Sr$_{1.5}$Ba$_{0.5}$SiO$_4$ in #62, disordered solid solution | r²SCAN (remark: The cell didn't keep the structure that is given, since the atoms of one kind of site moved 0.33 Å together, so its values are those of a distorted form) | average volume per atom: 14.5 Å3/atom
MnAuSb in #216, Mo at infinite dilution | r²SCAN (remark: it replaces Au) | ΔH$_{soln}$ (at solute saturation): 1.22 eV | volume difference relative to the pure host: -2.2 Å³ per solute atom | impurity moment μ$_{imp}$: 1.0 μ_B
(110)-oriented Hg$_2$CdSe$_3$ surface in #9, terminated by Hg over Se and Cd and, on the other side, terminated by Se over Hg, Se, Hg, Se, Hg, Se and Cd | r²SCAN+rVV10 | surface energy averaged over both terminations: 0.44 J m-2 | average isotropic surface stress (positive = tensile): 0.0 N/m
RbSmO2 in R-3m, interstitial Sm, in the growth that favours it most | r²SCAN with HSE06 band edges (remark: further charges may be stable) | formation energy for E$_F$ in the middle of the band gap: 3.52 eV
monoclinic ZrO2 in P21/c, Al on Zr's site next to N on O's site | HSE06 (remark: Al_Zr–N_O(+4) has rearranged away from the named sites) | (4+/3+) charge transition level above the VBM: 1.08 eV | (4+/3+) charge transition level below the CBM: 4.12 eV
bixbyite indium oxide, H–Mo defect pair ($\mathrm{H_{i}}$–$\mathrm{Mo_{In}}$) | HSE06 | net spin magnetic moment m$_s$ at defect charge +4: 0 μ_B | net spin magnetic moment m$_s$ at defect charge +3: 1 μ_B | net spin magnetic moment m$_s$ at defect charge +2: 2 μ_B
CoPtO2 in R-3m, (0001) surface, ending in Pt over O | r²SCAN+U | electron work function: 5.20 eV
La2Pd4InGa in P-3m1, (10-12) surface, ending in Pd over LaPd | r²SCAN | perpendicular relaxation of the outermost palladium atoms away from the slab's central plane: -0.39 Å
WPt$_6$Cu$_5$ in #65, neutral W vacancy, under tungsten-rich conditions | r²SCAN | ΔE$_f$ without atomic relaxation: 1.38 eV | total moment difference (final − initial): 0.0 μ_B
alpha-TiNBr in Pmmn, interstitial N | r²SCAN+rVV10 with HSE06 band edges (remark: further charges may be stable) | zero-phonon energy for hole capture at a centre of charge -1: 1.01 eV | reorganisation energy λ for hole capture by a centre of charge -1: 0.79 eV | average phonon energy for hole capture in charge state -1: 60 meV | classical barrier for nonradiative hole capture in charge state -1: 0.02 eV
GdAlO3 perovskite in Pnma, (010) surface, ending in half a plane of GdO over O, from the bulk band edges | r²SCAN | conduction band minimum below the vacuum level: -0.39 eV
copper sulfate in #11 | HSE06 | calculated monolayer band gap: 4.02 eV
Tc$_3$Se$_4$I in #14, Se vacancy, atomic position 4e: 0.3, 0.6, 0.26 | r²SCAN+rVV10 with HSE06 band edges | N$_{unpaired}$ (q = +1): 1 | N$_{unpaired}$ (q = 0): 0.00
Ti$_5$NiSb$_3$ in #193, In at infinite dilution | r²SCAN (remark: it replaces Ni) | ΔH$_{soln}$ (at solute saturation): 0.22 eV | volume difference relative to the pure host: 11.7 Å³ per solute atom
(110)-oriented Rb$_2$LiDyBr$_6$ surface in #225, terminated by half a layer of Br over Rb$_2$LiDyBr$_2$ | r²SCAN+rVV10 (remark: 4f levels left out) | calculated forbidden gap width at the crystal surface: 4.21 eV
Na3NbS4 in Fdd2, (100) surface, ending in half a plane of S over S, S, NaS, Na, NaNb, NaNb, Na, NaS, S, S, S, 2 S, S, Na, Nb, Na4S2, Nb, Na, S, 2 S, S, S, S, NaS, Na, NaNb, NaNb, Na, NaS, S, S, S, 2 S and S, from the bulk band edges | HSE06 | E$_{vac}$ − E$_{VBM}$: 6.95 eV
(201)-oriented α-selenium dioxide surface, terminated by O over Se | r²SCAN+rVV10 | γ$_{surf}$: 0.38 J m-2
alpha-Al2O3 in R-3c, Ge on Al's site next to a vacancy of O | HSE06 (remark: Ge_Al–v_O can rearrange into a lower defect) | binding energy for p-type limit, E$_F$ = E$_v$ (> 0 is attractive): -0.91 eV | binding energy for E$_F$ = E$_v$ + E$_g$/2 (> 0 is attractive): 1.95 eV | binding energy for neutral defects (> 0 is attractive): 2.19 eV
(10-1)-oriented Gd$_2$Ti$_4$O$_{11}$ surface in #15, terminated by O over O and Gd | r²SCAN | E$_{SS}$ − E$_V$ (filled surface states): 0.11 eV | isotropic part of the surface stress tensor (positive for tension): -0.2 N/m
Cs$_2$Ba$_3$Cu$_2$Sb$_2$S$_{10}$ in #12, P substitutional on S, 8j site at (0.06, 0.14, 0.74), most favorable growth conditions for the defect | r²SCAN+rVV10 with HSE06 band edges | formation energy for E$_F$ in the middle of the band gap: 2.18 eV
Mg$_2$Al$_2$Se$_4$S in #164 | r²SCAN+rVV10 | E$_{exf}$: 15.0 meV/Å² | energy of exfoliation: 21 meV per atom | monolayer ionization potential: 5.22 eV | 1L electron affinity: 3.00 eV
(20-1)-oriented La$_2$CrO$_6$ surface in #15, terminated by 2 O over O | r²SCAN | γ$_{surf}$: 0.61 J m-2
T2-MgAl$_2$C$_2$, Al-on-Mg antisite defect | HSE06 | (+/0) charge transition level above the VBM: 2.48 eV | donor ionization energy (+/0): 0.01 eV
ZrSnSe$_2$S$_2$ in #31 | r²SCAN+rVV10 | calculated energy gap: 0.18 eV
BeCdSi$_2$P$_4$ in #82, Be-on-Si antisite defect, Wyckoff position 2b at (0, 0, 0.5), most favourable chemical potential limit for the defect | r²SCAN with HSE06 band edges (remark: further charges may be stable) | ΔE$_f$(q = 0) with the Fermi energy at the VBM: 2.31 eV | ΔE$_f$(q = -1) with the Fermi energy at the VBM: 2.56 eV | ΔE$_f$(q = -2) with the Fermi energy at the VBM: 3.15 eV
RbLiMoO4 in Cc, interstitial H | r²SCAN with HSE06 band edges | N$_{unpaired}$ (q = +1): 0.00 | N$_{unpaired}$ (q = 0): 1 | N$_{unpaired}$ (q = -1): 0.00
CdCoCl$_4$ in #12 | r²SCAN+U+rVV10 | calculated minimum direct energy gap: 3.35 eV
2H-molybdenum diselenide, Br substitutional on Se | HSE06 (remark: The perfect crystal gains by a distortion that a defect or a carrier set off in another calculation, so it is probably unstable at 0 K, and these numbers are for the undistorted form) | (+/0) charge transition level above the VBM: 0.96 eV | donor ionization energy (+/0): 0.52 eV
CuScSb2S5 in Cmc21, Sb vacancy, site 4a at 0 0.35 0.78 | r²SCAN+rVV10 with HSE06 band edges (remark: further charges may be stable) | (+/−) charge transition level above the VBM: 0.31 eV | (+/−) charge transition level below the CBM: 1.27 eV | (−/3−) charge transition level above the VBM: 0.68 eV | (−/3−) charge transition level below the CBM: 0.90 eV
Mn5Si3-type pentatitanium trisilicide, Mg at infinite dilution | r²SCAN (remark: it replaces Ti; with a chemical potential of -0.71 eV for the replaced atom) | E$_{sol}$ relative to the pure solute element: 0.72 eV
alpha-quartz silica in #154, Mg–As defect pair ($\mathrm{Mg_{Si}}$–$\mathrm{As_{Si}}$) | HSE06 (remark: the host may rearrange around As_Si–Mg_Si(+2); the host may rearrange around Mg_Si(+1); a lower state of Mg_Si(+1) may be missing) | binding energy for p-type limit, E$_F$ = E$_v$ (> 0 is attractive): 0.43 eV
sodium metathioborate in #167, P substitutional on S, atomic position 18e: 0.88, 0, 0.25 | HSE06 | (+/0) charge transition level above the VBM: 0.56 eV | donor ionization energy (+/0): 2.93 eV | acceptor ionization energy (0/−): 1.04 eV | (0/−) charge transition level below the CBM: 2.45 eV